First-principles data

Within r2SCAN meta-GGA, Ho2HgO4 (C2/m) is found to have a mean vibrational wavenumber of the Ho sublattice of 140 cm⁻¹, a mean vibrational wavenumber of the Hg sublattice of 104 cm⁻¹ and a mean vibrational wavenumber of the O sublattice of 412 cm⁻¹.

RuS2 (Pnnm) was studied in r2SCAN meta-GGA, where its rms displacement of Ru along the a axis at 298 K equals 0.049 Å, its RMS atomic displacement (Ru, b axis, 298 K) equals 0.047 Å, its root mean square atomic displacement (Ru, ∥ c, 298 K) equals 0.051 Å, its rms displacement of S along the a axis at 298 K equals 0.058 Å, its RMS atomic displacement (S, b axis, 298 K) equals 0.055 Å and its root mean square atomic displacement (S, ∥ c, 298 K) equals 0.058 Å.